Simulation summary

Calculations on the (11-22) surface of YbMg2Bi2 [P-3m1] with r²SCAN yield a work function Φ of 4.45 eV.

With r2SCAN+rVV10, we obtain for the Bi6La5Sr(131) surface [C2/m, #12] a work function Φ of 4.31 eV.